DFT results

With PBEsol ΔSCF on r2SCAN+rVV10 geometries, we obtain for a surface Ru atom (bonded to 6 Al and 4 Ru, and to Xe of the adsorbate; level with the adsorbate-free surface's top heavy atom) beside reacted XeF2 (split into Xe (on Ru), F (on Al) and F (on Al and Ru)) on pristine RuAl (110) facet (adsorbate coverage of 1.00 per nm²) (remark: its lab check passed, but had no case like this; other products may be lower) a core-level Ru 3d5/2 binding-energy shift (relative to the substrate's own line) of -0.06 eV.